Calculations on a neutral O interstitial defect in Rh3PtGa2 (P2/m, #10) (24-atom cell) with PBEsol+DMFT yield a largest local d moment surviving at long times in the paramagnet of 0.114 μB and a max. instantaneous d moment of 1.256 μB.

Calculations on a (110) film of Ca3Ga4Si2 (about 8 Å thick (on the ordered crystal's own axes)) with DFT (r2SCAN) yield a density of states within about 0.2 eV of the Fermi energy of 0.482 states/eV per atom.

With SCAN+rVV10, we obtain for an Ag substitutional on Ca in CaCdC2O6 (R-3, #148) (1 in 4) a total spin moment per cell of 0.999 μB and a maximum spin magnetic moment on a single atom of 0.419 μB.

With r2SCAN+SOC, we obtain for Sc2PtPd (Fm-3m) a theoretical E_gap of 0.00 eV.

With r2SCAN+SOC, we obtain for a neutral Hf-on-Mg antisite in MgHfPtZn (F-43m, #216) (32-atom cell) a density of states within about 0.4 eV of the Fermi energy of 0.330 states/eV per atom.

Calculations on a Sr substitutional on La in CaLa3Bi4 (Pm-3m, #221) (1 in 12) with SOGGA (remark: doubtful: it includes the strain energy of another functional's geometry) yield an energy of substitution of 1.03 eV.

With DFT (r2SCAN), we obtain for a neutral Ti-on-Zn antisite (site 5 of 5) in TiAg3Zn12 (P4/mmm, #123) (32-atom cell, from the pure elements) a formation enthalpy of 0.22 eV.

Calculations on α-K3NiO2 with PBEsol+DMFT yield a largest local d moment surviving at long times in the paramagnet of 1.036 μB and a max. instantaneous d moment of 1.187 μB.